DFT results

Mg2GeSiN4 (P21), (010) in-plane biaxial strain of -0.5% / PET-OMAD-S (machine-learned potential) / E(ε) − E(0): 0.574 meV per atom / mean in-plane stress (negative in compression): -1.722 GPa
HfZr2O6 (Immm) / LDA / calculated direct gap Eg,dir: 3.509 eV